* SnHfS3Se (P-1), selenium-site chlorine, site fraction 1/4: optB88-vdW substitutional energy -0.63 eV